compound, case, functional, remark, result
Bi at the Σ5 (310)[001] symmetric tilt grain boundary in bcc Mo, one solute atom per 0.78 nm², r2SCAN, only its sign was checked against measurements, Rice-Wang change in the work of separation per solute atom (negative if embrittling) (solute left where the cleavage finds it) -3.45 eV; change in the work of separation per area (solute left where the cleavage finds it) -0.70 J/m²
Cl at an Ir site of the metastable coincidence interface joining the (110) face of IrAl to the O-terminated (0001) face of α-quartz SiO2, "one solute atom per 1.27 nm², matched at 10:6 surface cells, rotated by 0°, SiO2 strained by 1.4% and -0.6%", PBEsol, "the same calculation in r2SCAN missed its lab check; an idealized interface, with no sites tried inside the SiO2; the partner has distorted; the clean interface may be only metastable; the fracture surfaces are metastable; the conductor would break within itself first; the bare oxygen-rich face may have a lower form", Rice-Wang change in the work of separation per solute atom (negative if embrittling) (solute on the IrAl fracture surface) -1.73 eV
P at the coincidence interface of Mo(110) with β-Si3N4(0001), "one solute atom per 1.05 nm², matched at 15:2 surface cells, rotated by 19.5°, Si3N4 strained by 3.6% and 1.5%", PBEsol, "the same calculation in r2SCAN missed its lab check; an idealized interface, with no sites tried inside the Si3N4; the fracture surfaces are metastable; the parted face has a broken bond, near which the guest sits; includes a transfer of charge that parted faces wouldn't have", Rice-Wang change in the work of separation per solute atom (negative if embrittling) (solute on the Si3N4 fracture surface) 0.61 eV
P at the coincidence boundary between Ru (0001) and TiN (001), "one solute atom per 1.01 nm², matched at 16:11 surface cells, rotated by 4.3°, TiN strained by 3.1% and -0.2%", PBEsol, "the same calculation in r2SCAN missed its lab check; an idealized interface, with no sites tried inside the TiN", Rice-Wang change in the work of separation per solute atom (negative if embrittling) (solute on the TiN fracture surface) 1.81 eV
Ru_Al at the Σ11 (113)[1-10] symmetric tilt boundary in L1_2-ordered Al3Sc, one solute atom per 1.11 nm², r2SCAN, not checked against measurements, Rice-Wang change in the work of separation per solute atom (negative if embrittling) (solute at its most stable site on either fracture surface) 0.07 eV; change in the work of separation per area (solute at its most stable site on either fracture surface) 0.01 J/m²; free-surface segregation energy from a substitutional site in bulk Al3Sc (negative if bound) (solute at its most stable site on either fracture surface) 0.15 eV
"grain-boundary Mg in fcc Cu (Σ19 symmetric tilt, (331) plane, [1-10] axis)", one solute atom per 1.11 nm², r2SCAN, only its sign was checked against measurements, Rice-Wang change in the work of separation per solute atom (negative if embrittling) (solute at its most stable site on either fracture surface) -0.42 eV; change in the work of separation per area (solute at its most stable site on either fracture surface) -0.06 J/m²
interstitial O at the Σ11 (113)[1-10] symmetric tilt grain boundary in fluorite NiSi2, one solute atom per 0.72 nm², PBEsol, not checked against measurements; it's nearly two separate defects in one place; the fracture surfaces are metastable; the cut leaves faces that lie above the crystal's plain ones, Rice-Wang change in the work of separation per solute atom (negative if embrittling) (solute left where the cleavage finds it) 1.14 eV
Pd solute atom at a CSL interface of Mo(110) and Ru(0001), "one solute atom per 1.05 nm², matched at 15:16 surface cells, rotated by 24.7°, Ru strained by 3% and 0.9%", r2SCAN, "this method missed its lab check; an idealized interface, with no sites tried inside the Ru", Rice-Wang change in the work of separation per solute atom (negative if embrittling) (solute on the Mo fracture surface) -0.61 eV; change in the work of separation per area (solute on the Mo fracture surface) -0.09 J/m²
calcium at the coincidence-lattice interface between the (001) faces of Mo and TiN, "one solute atom per 0.79 nm², matched at 8:9 surface cells, rotated by 45°, TiN strained by -0.7% and -0.7%", PBEsol, "the same calculation in r2SCAN missed its lab check; an idealized interface, with no sites tried inside the TiN", Rice-Wang change in the work of separation per solute atom (negative if embrittling) (solute on the Mo fracture surface) -2.19 eV
interstitial O at the Σ3 (111)[1-10] symmetric tilt grain boundary in RuAl with the CsCl structure, one solute atom per 0.62 nm², RPBE, not checked against measurements; the fracture surfaces are metastable; the host has moments that may be an artifact, Rice-Wang change in the work of separation per solute atom (negative if embrittling) (solute at its most stable site on either fracture surface) -1.92 eV
substitutional Ta on Si sites at the (112)[1-10] symmetric tilt grain boundary of C11b-WSi2, one solute atom per 0.82 nm², RPBE, not checked against measurements, Rice-Wang change in the work of separation per solute atom (negative if embrittling) (solute at its most stable site on either fracture surface) 0.49 eV
"As_Si at the NiSi2(111) (Si-terminated)/TaN(0001) (WC-type, Ta-terminated) coincidence interface", "one solute atom per 0.88 nm², matched at 7:12 surface cells, rotated by 10.9°, TaN strained by -1% and -1%", PBEsol, "the same calculation in r2SCAN missed its lab check; an idealized interface, with no sites tried inside the TaN; the conductor would break within itself first", Rice-Wang change in the work of separation per solute atom (negative if embrittling) (solute on the NiSi2 fracture surface) -0.65 eV